According to LAK on r2SCAN geometries, an O atom (bonded to 3 In and 1 Zn at 2.01 to 2.28 Å) in amorphous In-Zn oxide (In:Zn = 5:1) (defect-free, quenched sample 1) (remark: such values missed their lab check; a learned potential made the glass) has a quadrupole coupling C_Q of ¹⁷O of -2.99 MHz.
At the DFT-PBEsol level, polar orthorhombic ZrO2 (space group 29) with a cation-site Ce fraction of 6.25% (stress-free, one quasi-random Zr30Ce2O64 cell, single domain, axis 1 the long one and 3 along the polarization as counted from fluorite) (remark: not checked against measurements) shows an elastic constant C44 of 79 GPa, an elastic constant C55 of 79 GPa and an elastic constant C66 of 114 GPa.
According to DFT-HSE06, oxygen vacancy in TiN(001)/a-Ta2O5/TiN(001) stack (+5.2 O/nm²) (8.4 Å from the electrode's outer plane at interface 2, in the amorphous Ta2O5, at a site bonded to 3 Ta, 8.6×10¹³ per cm²) (remark: one site in one model; includes a wider rearrangement of the stack; a lone defect's would differ; not checked against measurements) has a formation energy at the electrode's Fermi level (against O2 molecules) of 2.63 eV, a scavenging energy to move this site's O into the electrode (negative if favourable) (on an inner site of the electrode's N, which is pushed towards the interface or into it) of 2.86 eV, a scavenging energy to move this site's O into the electrode (negative if favourable) (in a vacancy of N that the electrode already has) of -1.64 eV and an energy to move this site's O to the nearer interface (negative if favourable) of -0.11 eV.
At the CCSD(T)//ωB97X-D3(BJ) level, the gas-phase dissociation nPrNH2 → C2H5 + CH2NH2 (parent molecule: propylamine) (remark: not checked against measurements) shows a bond dissociation energy at 0 K of 3.45 eV.
At the ωB97M-V without VV10//ωB97X-D3(BJ) level, gaseous CrOCl3 (name: trichlorooxochromium) shows a dipole moment of 0.67 D.
According to RPBE on rescaled rev-vdW-DF2 geometries, subsurface interstitial N under the Si-terminated NiSi2(111) surface (2.0 N atoms/nm², most stable site 2.58 to 5.16 Å deep) (remark: the same calculation in rev-vdW-DF2 missed its lab check on pure metals; a whole plane shifted sideways, so it may depend on the slab's size) has an absorption energy (N taken from gaseous NH3 minus 3/2 H2, negative if exothermic) of 2.56 eV and an energy relative to N on the surface of 0.78 eV.
At the DFT-r2SCAN level, substitutional Y in Rh (Fm-3m) (remark: the same calculation in PBEsol missed its lab check) shows a relaxation volume of 9.5 Å³, a slope of the formation energy with tensile biaxial strain in the (111) plane of -245 meV/% and a slope of the formation energy with tensile strain under uniaxial stress along [100] of -65 meV/%.
At the B3LYP-D4/C-PCM with no outer waters level, [Ru(C4H4O5)(H2O)4]+ (solvent: water) (octahedral, doublet, ligand bound by 1 alcohol O and 1 carboxyl O, protonated at carboxyl O; ligand, in any protonation state: L-malate) shows a bond length from Ru to the ligand's alcohol O of 1.911 Å, a bond length from Ru to the ligand's carboxyl O of 2.037 Å, a shortest bond length from Ru to water of 2.059 Å and a longest bond length from Ru to water of 2.143 Å.
At the ωB97M-V//ωB97X-D3(BJ) level, gaseous AlH(NHtBu) (name: (tert-butylamido)hydridoaluminium) shows a change in the cation's energy on relaxing from the neutral's geometry of -1.24 eV and a change in the anion's energy on relaxing from the neutral's geometry of -0.38 eV.
At the LAK on r2SCAN geometries level, InGaZnO4 in the R3m structure with 11.1% Al occupancy of the In positions (dopant density 1.4×10²¹ cm⁻³) (crystal with Ga and Zn in separate layers, periodic array of neutral dopants, at the undoped r2SCAN lattice, no spin-orbit coupling) (remark: not checked against measurements) shows a dopant scattering potential for electrons (rms matrix element times cell volume, between states 0.73 Å⁻¹ apart and 1.51 eV from the band edge) of 50 eV Å³.
At the DFT-PBEsol level, polar o-phase (Pca21) HfO2 containing uncompensated O vacancies at a site concentration of 1.56% ((111) film at -2% biaxial strain, Hf32O63 cell, single domain, axis 1 the long one and 3 along the polarization as counted from fluorite) (remark: not checked against measurements) shows an elastic constant C44 of 94 GPa, an elastic constant C55 of 102 GPa and an elastic constant C66 of 144 GPa.
At the B3LYP-D4/C-PCM level, the third transition state in the aqueous cleavage of the Si-O bond of SiF2-O in the ring SiF2O(SiH2O)2 (a cluster model of strained SiO2) by HF2⁻ (3 further explicit waters, etchant at 1 mol/L, associative path; at this point: 2 H transfers) shows a Si-O distance (bond to the leaving group) of 1.893 Å and a magnitude of the imaginary frequency of 540 cm-1.
At the rev-vdW-DF2 level, Ta in place of one Rh atom 0.2 Å below the Al/Rh-terminated RhAl(110) surface shows a height of Ta above the clean surface's top atoms of 0.05 Å, a displacement of Ta from the lattice site of 0.24 Å, a distance from Ta to the nearest Al of 2.73 Å, a distance from Ta to the nearest Rh of 2.81 Å, a Bader charge of Ta of 0.22 e and a largest displacement of a host atom of 0.19 Å.
According to DFT-r2SCAN, one impact of a neutral 8 eV He atom on bare W(100) (incident along the normal, on a line that passes 1.86 Å from W at the top and 1.99 Å from W at the top, slab at 0 K, at the moment of the greatest force on the projectile) (remark: not checked against measurements; one trajectory, not a mean) has a potential energy (relative to the slab at rest and the projectile far away) of 6.52 eV.
At the optB88-vdW//rev-vdW-DF2 level, SiHOC(CH3)(CHC(CH3)(O))(a) → SiOC(CH3)(CHC(CH3)(O))(a) + H(a) on ruthenium(10-15) (remark: the same calculation in rev-vdW-DF2 missed its lab check; a bond is so stretched that an adsorbate may be little more than its pieces) shows an activation barrier from the adsorbed reactant of 0.18 eV.
According to PBE0-D3(BJ) on r2SCAN+rVV10 geometries, one triplet O2 molecule in organosilicate glass (SiCOH) with CH3/Si = 2/3 (Si27C18O45H54 model) (at one cell's bottleneck, centred 1.84 Å from the nearest atom of the undisturbed glass, closest contact O to H 2.23 Å) (remark: not checked against measurements; the glass is a bond-switching model; the search can miss sites where the gas takes an electron or reacts) has a barrier to permeation (highest point of the easiest path through the glass, relative to the free gas) of 0.42 eV and a barrier to diffusion (highest point of the easiest path through the glass, relative to the lowest site) of 0.56 eV.
At the scalar-relativistic r2SCAN level, the N + Pb system (two neutral atoms in free space) (lowest electronic state found, head-on collision, by centre-of-mass energy) (remark: not checked against measurements) shows a distance of closest approach (at 1000 eV) of 0.4873 Å and a distance of closest approach (at 3000 eV) of 0.3251 Å.
According to rev-vdW-DF2, the reaction 3 Ir(acac)(CO)2(g) + 10 SiH3Cl(g) → Ir3Si5(s) + 3 CH3C(O)CHCCH2(g) + 5 SiCl2(g) + 3/2 CO2(g) + 9/2 CO(g) + 15 H2(g) + 3/2 H2O(g) (acac: acetylacetonate) (remark: this method missed its lab check, putting depositions too far uphill) has an electronic reaction energy of 8.73 eV, a reaction free energy with each gas at 1 bar (200 °C) of -3.60 eV, a reaction free energy with each gas at 1 bar (300 °C) of -5.88 eV and a reaction free energy with each gas at 1 bar (400 °C) of -8.18 eV.
According to harmonic transition-state theory on optB88-vdW//rev-vdW-DF2, the reaction CH3I* → CH3* + I* on Ni-terminated δ-Ni2Si(100) (axes b < a < c) (remark: the same calculation in rev-vdW-DF2 missed its lab check on barriers) has a log10 of the forward rate constant in s⁻¹ (200 °C) of 8.0, a log10 of the forward rate constant in s⁻¹ (300 °C) of 8.8, a log10 of the forward rate constant in s⁻¹ (400 °C) of 9.4, a log10 of the backward rate constant in s⁻¹ (300 °C, per site at unit coverages) of -1.2 and a log10 of the reaction probability per collision from the gas (300 °C) of 0.0.
According to PBE0-D3(BJ)//ωB97X-D3(BJ), gaseous MoOCl2 (name: dichlorooxomolybdenum) (remark: not checked against measurements) has a vertical ionization energy of 9.53 eV, an adiabatic ionization energy of 9.20 eV, a vertical electron affinity of 1.87 eV, an adiabatic electron affinity of 1.97 eV and an anion vertical detachment energy of 2.06 eV.
At the DD-PBE0 level, F_O in amorphous In-Ga oxide (In:Ga = 1:1) (at an O site originally bonded to Ga at 1.84 Å, Ga at 1.85 Å, In at 2.18 Å) (remark: a learned potential made the glass; not checked against measurements; one site in one model) shows a reaction energy of filling the O vacancy (negative if favourable) (from ½F2, charge 0 when empty and +1 when filled, Fermi level at the conduction band minimum) of -3.72 eV and a reaction energy of filling the O vacancy (negative if favourable) (from ½F2, charge +2 when empty and +1 when filled, Fermi level at the conduction band minimum) of -5.23 eV.
At the vdW-DF2 level, BCl2 adsorbed on bare Cu(111) (coverage 1.14 per nm², intact) shows a shortest bond from adsorbate B to surface Cu of 2.19 Å.
At the DFT-r2SCAN level, shear displacement of 1/2[1-10] across the (110) slip plane in CTi (Fm-3m) (under 3% tensile strain along the plane's normal, counting the work against that constant stress) (remark: not checked against measurements) shows a unstable stacking fault energy (relaxed only along the normal) of 1827 mJ/m², a fraction of the slip at the energy's maximum (relaxed only along the normal) of 0.5 and a greatest restoring stress (relaxed only along the normal) of 20.53 GPa.
According to r2SCAN+rVV10, one Kr atom in a-SiO2 with a low mass density (at one cell's lowest site, centred 3.53 Å from the nearest atom of the undisturbed glass, closest contact Kr to O 3.54 Å) (remark: not checked against measurements; the glass is a bond-switching model) has a solution energy (from the free gas, negative if bound) of -0.29 eV and a zero-point correction to the solution energy of 0.01 eV.
At the harmonic transition-state theory on RPBE//rev-vdW-DF2 level, the reaction Sc(acac)3* → Sc(CH3C(O)CHC(CH2)O)(acac)2* + H* on Al/Sc-terminated Al3Sc(111) (acac: acetylacetonate) (remark: the reactant is unbound in this method, so this means little) shows a log10 of the forward rate constant in s⁻¹ (200 °C) of 1.3, a log10 of the forward rate constant in s⁻¹ (300 °C) of 3.1 and a log10 of the forward rate constant in s⁻¹ (400 °C) of 4.4.
At the rev-vdW-DF2 level, *AlH(CH3)Cl → *Al(CH3)Cl + *H on theta-CuAl2(001) (Al-terminated) (remark: this method puts whole depositions too far uphill) shows a reaction energy (each species adsorbed separately) of 0.23 eV.
At the DFT-r2SCAN level, an H atom (of a hydroxyl; nearest O at 0.971 and 2.24 Å; its O has Ga at 1.90 Å (which has 4 O), Ga at 1.97 Å (5 O)) at interstitial H (charge +1; as a hydroxyl; nearest metals Ga at 2.4 Å, Ga at 2.4 Å, Zn at 2.4 Å, Ga at 2.7 Å and Zn at 2.8 Å) in amorphous multicomponent oxide with In, Ga and Zn cations in a mole ratio of 1:2:1 (remark: such values missed their lab check, which had only other elements; a learned potential made the glass) shows a quadrupole coupling C_Q of ²H of 0.278 MHz and a field-gradient asymmetry η of 0.06.
At the rev-vdW-DF2 level, the Mo(N(CH3)2) adsorbate on the Mo(111) slab shows a shortest bond from adsorbate Mo to surface Mo of 2.48 Å, a shortest bond from adsorbate N to surface Mo of 2.19 Å, a Mo-N bond length within the adsorbate of 2.16 Å and a C-N bond length within the adsorbate of 1.48 Å.
At the DFT-r2SCAN level, a vacancy of Ga next to interstitial H in wurtzite GaN (P63mc) (charge -2, Cs symmetry, local vibrational mode: the 4th highest of 4, mostly of atoms other than the defect's H, in a phonon gap) shows a share of the mode's kinetic energy (on an N 1.03 Å from the defect's H) of 0.70 and a share of the mode's kinetic energy (on the defect's H) of 0.05.
At the ωB97M-V//ωB97X-D3(BJ) level, the gas-phase dissociation GeF4(SMe2) → GeF3(SMe2) + F (remark: not checked against measurements) shows a bond dissociation energy at 0 K of 5.00 eV.
At the HSE06 on r2SCAN geometries level, an H atom (neighbours Ga at 1.75 Å (which has 4 O), Zn at 1.85 Å (4 O), In at 2.04 Å (5 O); nearest O at 2.40 and 2.49 Å) at interstitial H (charge -1; as H on metal; nearest metals Ga at 1.8 Å, Zn at 1.9 Å, In at 2.0 Å, Ga at 3.3 Å and Zn at 3.7 Å) in amorphous multicomponent oxide with In, Ga and Zn cations in a mole ratio of 2:2:1 (remark: such values missed their lab check, which had only other elements; a learned potential made the glass; usually not the lowest form at this charge) shows a quadrupole coupling C_Q of ²H of -0.035 MHz and a field-gradient asymmetry η of 0.53.
According to r2SCAN + dilute-defect thermodynamics with r2SCAN vibrations, an Al antisite on the La site in Al2La (Fd-3m) (remark: not checked against measurements) has a log10 of the equilibrium concentration per lattice site at 400 °C (stoichiometric crystal) of -11.9, a log10 of the equilibrium concentration per lattice site at 400 °C (0.2 at.% excess Al) of -2.7 and a log10 of the equilibrium concentration per lattice site at 400 °C (0.2 at.% excess La) of -24.4.